compound, theory, q_Hirshfeld(Al) in the product [e], q_Hirshfeld(Si) in the product [e]
insertion channel of the gas-phase SiH2 + Al(CH3)2Cl reaction leading to Al(SiH2Cl)(CH3)2, ωB97X-D3(BJ), 0.51, 0.15
insertion channel of the gas-phase SiH2 + AlCl3 reaction leading to Al(SiH2Cl)Cl2, ωB97X-D3(BJ), 0.45, 0.19